Computed values

Y<sub>2</sub>Pt<sub>3</sub>InGa<sub>4</sub> [P-4m2, no. 115] | DFT-r2SCAN | spectral extent of optical hyperbolicity 0.00 eV | interband ε<sub>2</sub> averaged over 800–2500 nm 32
rutile titanium dioxide [P4<sub>2</sub>/mnm, no. 136] | r²SCAN with spin–orbit coupling | valence-band spin-splitting energy 0.00 meV | valence-band spin-splitting coefficient α 0.00 eV Å | spin-orbit-induced spin splitting in the conduction band 0.00 meV | conduction-band spin-splitting coefficient α 0.00 eV Å